DFT results

crystal, symmetry, theory, result
OsFeP4, "P2/m, monoclinic", SevenNet-0 (machine-learned potential), maximum zone-centre vibrational frequency of the computational cell 399.4 1/cm
Cs2KInCl4, "P2/m, monoclinic", DFT (r2SCAN), maximum zone-centre vibrational frequency of the computational cell 144.8 1/cm
HfMoWO8, "P3m1, trigonal", SevenNet-l3i5+D3(BJ) (machine-learned potential), maximum zone-centre vibrational frequency of the computational cell 992.4 1/cm
ordered Ba0.6Sr0.2Ca0.2O, "Cm, monoclinic", DFT (PBEsol), maximum zone-centre vibrational frequency of the computational cell 347.4 1/cm
Cu2ZnIn2Se2S3, "Cm, monoclinic", DFT (r2SCAN), maximum zone-centre vibrational frequency of the computational cell 331.0 1/cm; ΔH_mix relative to Cu2ZnIn2S5 (Cm) and Cu2ZnIn2Se5 (Cm) 3.438 meV atom⁻¹
ordered Cs0.5Rb1.5NaP, "P3m1, trigonal", hybrid DFT (HSE06), maximum zone-centre vibrational frequency of the computational cell 173.5 1/cm
ordered Sc0.25In0.25Ga0.5N, "Cm, monoclinic", DFT (r2SCAN), maximum zone-centre vibrational frequency of the computational cell 662.2 1/cm
Ca2AlGaTa2O10, C2, MACE-MPA-0 (machine-learned potential), maximum zone-centre vibrational frequency of the computational cell 890.7 1/cm
CaMgSeS, "Amm2, orthorhombic", DFT (LDA), maximum zone-centre vibrational frequency of the computational cell 354.9 1/cm
Sr2CaO3, P-3m1, DFT (r2SCAN), maximum zone-centre vibrational frequency of the computational cell 477.3 1/cm
BaSr2Pb3Se4S2, "C2, monoclinic", hybrid DFT (HSE06), maximum zone-centre vibrational frequency of the computational cell 203.7 1/cm; ΔH_mix relative to BaSr2Pb3S6 (C2/m) and BaSr2Pb3Se6 (C2/m) 7.156 meV atom⁻¹
Na4GaICl4, "C2/m, monoclinic", DFT (r2SCAN), maximum zone-centre vibrational frequency of the computational cell 197.3 1/cm; ΔH_mix relative to Na4GaI5 (C2/m) and Na4GaCl5 (C2/m) 27.37 meV atom⁻¹